According to DFT (LDA), HfS2SnTe2 (space group P-3m1) (+2% isotropic strain within the (0001) plane) has an average DOS within approximately ±0.2 eV of the Fermi level of 0.189 states/eV per atom.
At the OFR2 level, AuMn2Ni2 (space group P4/mbm) shows an average DOS within approximately ±0.2 eV of the Fermi level of 0.719 states/eV per atom, a spin polarization ratio near the Fermi energy of 3.50 % and a largest on-site spin moment of 3.408 Bohr magnetons.
According to hybrid DFT (HSE06), TiW2NiSi4 (space group Pm) (+2.4% uniaxial strain along [010]) has an average DOS within approximately ±0.2 eV of the Fermi level of 0.495 states/eV per atom.
At the DFT (LDA) level, RuAl3 (space group P63/mmc) shows an average DOS within approximately ±0.2 eV of the Fermi level of 0.264 states/eV per atom.
According to PBEsol+SOC, MnNi6Cu (space group P4/mmm) has an average DOS within approximately ±0.2 eV of the Fermi level of 1.213 states/eV per atom, a largest on-site spin moment of 3.128 Bohr magnetons and a maximum on-site orbital magnetic moment (absolute value) of 0.044 Bohr magnetons.
At the DFT-PBEsol level, CuNiPdSi3Y3 (space group P-6) (-1.2% isotropic strain within the (0001) plane) shows an average DOS within approximately ±0.2 eV of the Fermi level of 0.340 states/eV per atom, a strain energy of 2.357 meV per atom and a mean in-plane stress σ_∥ (positive = tensile) of -1.916 GPa.
According to hybrid DFT (HSE06), Se2Ti (space group P4_2/mnm) has an average DOS within approximately ±0.2 eV of the Fermi level of 0.053 states/eV per atom.
At the r2SCAN+SOC level, BaRh3Sn2 (space group P6/mmm) shows an average DOS within approximately ±0.2 eV of the Fermi level of 0.340 states/eV per atom.
At the DFT-PBEsol level, Re7Ta2 (space group P-3m1) shows an average DOS within approximately ±0.2 eV of the Fermi level of 0.762 states/eV per atom, a shear modulus (VRH average) of 137.5 GPa, a VRH Young's modulus of 363.3 GPa, an elastic tensor component C11 of 535.3 GPa, an elastic tensor component C12 of 251.6 GPa and an elastic tensor component C13 of 238.0 GPa.
According to DFT (r2SCAN), CuV (space group P4/mmm) has an average DOS within approximately ±0.2 eV of the Fermi level of 1.152 states/eV per atom, a Fermi velocity averaged over the Fermi surface of 3.787 10⁵ m/s, a shear modulus (VRH average) of 55.94 GPa, a VRH Young's modulus of 152.1 GPa, an elastic tensor component C11 of 242.3 GPa and an elastic tensor component C12 of 120.0 GPa.
At the DFT-PBEsol level, Co5NiPd4 (space group P3m1) (uniaxial strain ∥ [1-100]: +2%) (remark: doubtful) shows an average DOS within approximately ±0.2 eV of the Fermi level of 1.011 states/eV per atom, a spin polarization ratio near the Fermi energy of -68.57 % and a strain energy of 3.803 meV per atom.
According to revTPSS, CrRu2 (space group C2/m) (+2.4% biaxial strain in the (001) plane) has an average DOS within approximately ±0.2 eV of the Fermi level of 1.065 states/eV per atom.
At the BEEF-vdW level, Al3NiZr2 (space group R-3m) (at the lattice parameters of Zr2Fe3Ni) shows an average DOS within approximately ±0.2 eV of the Fermi level of 0.930 states/eV per atom.
At the mBEEF level, B19 PtV (space group Pmma) (at a pressure of 10 GPa) shows an average DOS within approximately ±0.2 eV of the Fermi level of 0.903 states/eV per atom and a Fermi velocity averaged over the Fermi surface of 3.433 10⁵ m/s.
At the r2SCAN+rVV10 level, Ta8Co (space group I4/mmm) shows an average DOS within approximately ±0.2 eV of the Fermi level of 0.854 states/eV per atom.
According to DFT-PBEsol, AgCo4Nb2W (space group Pmmm) (uniaxial strain ∥ [100]: +1.5%) has an average DOS within approximately ±0.2 eV of the Fermi level of 0.905 states/eV per atom, a strain energy of 1.426 meV per atom and a tension-positive uniaxial stress of 2.608 GPa.